[SCAN] PbGe4C (space group P3m1), in the unit cell of SnGe4C: DOS within ~0.2 eV of E_F = 0.198 states/eV per atom
[DFT (r2SCAN)] CuWS4 (space group P2/c): average volume per atom = 18.4 Å^3/atom
[DFT (r2SCAN)] SrIrAs (space group P6_3/mmc): bulk resistivity × MFP, c direction = 60.31 10⁻¹⁶ Ω m²
[r²SCAN+SOC] Y2CoRu3P4 (space group C222): DOS within ~0.2 eV of E_F = 0.460 states/eV per atom
[DFT (PBEsol)] La2Au (space group R-3m): calculated band gap = 0.00 eV
[DFT (PBEsol)] Li3Au4Zn (space group P4/mmm): average volume per atom = 14.6 Å^3/atom
[DFT (PBEsol)] EuRhSi (space group P4/nmm): single-crystal elastic constant C13 = 42.29 GPa, single-crystal elastic constant C33 = 84.51 GPa, single-crystal elastic constant C44 = 38.59 GPa, highest spin magnetic moment among all atomic sites = 6.816 μ_B, Poisson's ratio (Hill) = 0.232, longitudinal sound velocity v_l (polycrystalline) = 4.202 km/s
[hybrid DFT (HSE06)] ZrVNiSi3 (space group Amm2): bulk elastic modulus = 153 GPa
[RPA@r²SCAN] CsCl-type SrTe (space group Pm-3m): E_f = -1.77 eV/atom
[hybrid DFT (HSE06)] KSrRhH6 (space group F-43m), +1% biaxial strain in the (110) plane: calculated band gap = 4.35 eV
[DFT (r2SCAN)] ordered Cs2NaAs0.5P0.5 (space group P-6m2): electron band mass = 0.19 mₑ
[DFT (PBEsol)] WAgGa2 (space group P4/mmm): E_f = 0.17 eV/atom
[hybrid DFT (HSE06)] MgZn4SSe4 (space group R3m), at 1.5 GPa: calculated band gap = 2.68 eV
[PET-MAD-S 1.6 (machine-learned potential)] K3Ca2F7 (space group I4/mmm): single-crystal elastic constant C44 = 16.75 GPa, Poisson's ratio (Hill) = 0.273, longitudinal sound velocity v_l (polycrystalline) = 5.585 km/s, S-wave velocity of the polycrystalline material = 3.120 km/s, elastic Debye temperature θ_D = 396.1 K
[DFT (PBEsol)] MgY4Se7 (space group Cm), +1% [010] uniaxial strain: E(ε) − E(0) = 0.820 meV per atom, uniaxial normal stress (compression negative) = 1.076 GPa
[r²SCAN+rVV10] TaMoIr2 (space group I-4m2): DOS within ~0.2 eV of E_F = 0.827 states/eV per atom, ⟨v_F⟩ = 4.135 10⁵ m/s
[hybrid DFT (HSE06)] CaLaGaSi (space group Amm2): DOS within ~0.4 eV of E_F = 0.365 states/eV per atom
[TASK] GaBP2 (space group P3m1): electron band mass = 0.30 mₑ
[DFT (PBEsol)] SiPtO4 (space group Cmmm) (remark: without LO-TO splitting): highest-frequency Γ mode without LO–TO splitting = 853 cm^-1
[PET-OMAD-S (machine-learned potential)] YCu3As2 (space group P-3m1): average volume per atom = 15.7 Å^3/atom
[OFR2] BaSrAlNbO6 (space group F-43m) (remark: doubtful: the cell and its end members may not have kept one structure): mixing energy relative to Sr2AlNbO6 and Ba2AlNbO6 in the Fm-3m structure = 6.897 meV per atom
[HISS+SOC] PtAu3 (space group C2/m), (001) plane strained biaxially by -1.2%: calculated band gap = 0.00 eV
[DFT (r2SCAN)] ordered AlP0.75Sb0.25 (space group R3m), +2.4% [0001] uniaxial strain: ⟨ε_⊥⟩ = -0.467 %
[PET-OMat-S (machine-learned potential)] Co2PtPdSi2 (space group P4mm): Voigt–Reuss–Hill shear modulus = 64.56 GPa, VRH Young's modulus = 174.2 GPa, single-crystal elastic constant C11 = 259.8 GPa, single-crystal elastic constant C12 = 129.9 GPa, single-crystal elastic constant C13 = 163.4 GPa, single-crystal elastic constant C33 = 322.7 GPa